Simulation summary

formula; space group; case; functional; lowest Γ-point phonon frequency excluding acoustic modes (imaginary reported as negative) [cm-1]
Mg2Cu3O5; Imm2; -; MACE-MPA-0 (machine-learned potential); 59.71
GeSiO4; Cmmm; +2% uniaxial strain along [001]; DFT (PBEsol); 182.2
Ta2MoGeSi5; Cm; -; PET-OMat-S (machine-learned potential); 113.3
rhombohedral antimony; -; -; PET-OMat-S (machine-learned potential); 115.3
TaS2; -; sheet; BLYP; 163.5
cubic zirconium dioxide; -; external pressure of 12 GPa; DFT (PBE); 267.9
SnSO5; Pnma; -; DFT (PBE); -215.4
WTe2; -; sheet; DFT (r2SCAN); 122.0
HfTiO4; P21/c; -1% uniaxial strain along [100]; PET-MAD-S 1.6 (machine-learned potential); -146.4
Ge3Si; C2/m; ε_biax = +1.6% in the (100) plane; rev-vdW-DF2; 81.28
HfPd2; I4/mmm; +2.4% biaxial strain in the (001) plane, other dimensions held; DFT (PBE); 111.9
LuZrNO2; Pmma; -; MACE-MPA-0 (machine-learned potential); -339.1